DFT results

r2SCAN meta-GGA predicts that cubic Cs₂HgAsBr₆ (space group Fm-3m, #225) (element: Hg) has an average screening-induced shift of the mercury 4f7/2 level of -0.17 eV.